First-principles data

When an intermediate of the gas-phase ligand exchange YCp3 + AlH3 → YHCp2 + AlH2Cp (2S+1 = 1, both reactant-side and product-side bonds present) is calculated with PW6B95-D3(BJ)//ωB97X-D3(BJ) (remark: not checked against measurements), the enthalpy relative to the separated reactants at 298 K is -86.3 kJ/mol.

When an O atom (bonded to 1 In, 1 Ga and 1 Zn; 2.71 Å from the defect) at an O vacancy (charge +2; the missing O was bonded to 2 Ga and 1 Zn; nearest metals Ga at 1.8 Å, Zn at 1.9 Å, Ga at 2.7 Å, Ga at 2.7 Å and Ga at 3.4 Å) in amorphous phase of In-Ga-Zn-O with 2:1:1 cation stoichiometry is calculated with r2SCAN meta-GGA (remark: such values missed their lab check; a learned potential made the glass), the C_Q(¹⁷O) is 4.98 MHz and the electric field gradient asymmetry parameter is 0.14.

When a Cl atom (bonded to Ta, and to Hf of the surface) of intact adsorbed TaCl5 on fluorinated monoclinic HfO2(-111), with 18.3 F per nm² (coverage 0.76 per nm²) is calculated with r2SCAN+rVV10 (remark: the surface is metastable, as it has a lower form; partly dissociated, with a bond stretched by over 18%; a bond of the surface opens), the bond distance R(Cl–Ta) is 2.74 Å, the Cl–Hf(surf) bond length is 2.46 Å and the height above the topmost non-hydrogen atom of the adsorbate-free surface is 1.4 Å.

When a Hf–H defect pair (Hf_Al–H_i) in sapphire (Al2O3) (N↑ − N↓ equivalent to 1 μB at q = +1 and 0 μB at q = 0) is calculated with HSE06 hybrid DFT (remark: one charge is never the lowest (negative U); such values missed their lab check), the emission linewidth at 0 K for electron capture by the +1 charge state is 0.77 eV and the PL FWHM (0 K, hole capture, initial charge 0) is 0.74 eV.

We ran r2SCAN+rVV10 on rev-vdW-DF2 geometries on an ordered monolayer of the phosphonic acid C6H6F9O3P (R-PO(OH)2 → RPO3H* + ½ H2, R = 1H,1H,2H,2H-perfluorohexyl) on bare Ag(111) (2.78 molecules per nm², 1 per cell) (remark: this kind of calculation missed its lab check; such changes were mostly too negative) and found that its overlayer-induced change in work function ΔW is 1.09 eV.

When a Ga atom (neighbours O at 1.82, 1.82, 1.84 and 1.93 Å; nearest metal Zn at 2.82 Å; 3.68 Å from the defect) at an O vacancy (charge +2; the missing O was bonded to 1 In, 1 Ga and 2 Zn; nearest metals Ga at 2.0 Å, Zn at 2.1 Å, Zn at 2.5 Å, In at 2.7 Å and Ga at 3.5 Å) in amorphous phase of In-Ga-Zn-O with 1:3:2 cation stoichiometry is calculated with HSE06 ΔSCF on r2SCAN geometries (remark: not checked against measurements; a learned potential made the glass; includes a lasting rearrangement of the glass; without the cell's charged background, about 0.2 eV higher per unit of positive charge), the Ga 2p core-level shift (CLS) from the mean Ga binding energy in the pristine film is 0.17 eV.

When an O atom (bonded to 4 Zn; 3.67 Å from the defect) at an O vacancy holding one H (charge +1; as H on metal; the missing O was bonded to 1 In and 3 Zn; nearest metals In at 2.0 Å, Zn at 2.1 Å, Zn at 2.3 Å, Zn at 3.1 Å and Zn at 3.2 Å) in amorphous In-Zn oxide (In:Zn = 1:5) is calculated with HSE06 on r2SCAN geometries (remark: such values missed their lab check; a learned potential made the glass), the C_Q(¹⁷O) is -2.18 MHz.

We ran optB86b-vdW on a bilayer of BiTeCl (Te-Bi-Cl from the bottom) on BiTeCl (Cl-Bi-Te from the bottom) sliding from AcB CaB to AcB AbC stacking (anion positions in capital letters, lowest atomic plane first) (remark: the same calculation in r2SCAN+rVV10 missed its lab check; sensitive to the choice of valence shells) and found that its shear soliton width (Frenkel-Kontorova model) is 2.57 nm.